Computed values

According to r²SCAN, Sr4HfO6 (space group R-3c) has a density of 6.02 g/cm³, an energy above competing phases of 66 meV/atom and a cohesive energy of 6.00 eV/atom.